Computed values

Ga2SbAs (space group R3m), 2 + 2 superlattice by r²SCAN => volume 25.8 Å³ per atom